DFT results

According to rev-vdW-DF2, CH3CH2O adsorbed on Cu(111) has a shortest O–Cu bond length between adsorbate and surface of 2.02 Å, a r(C–H) within the adsorbate of 1.10 Å, a C–C bond length in the adsorbate of 1.51 Å and a r(C–O) within the adsorbate of 1.44 Å.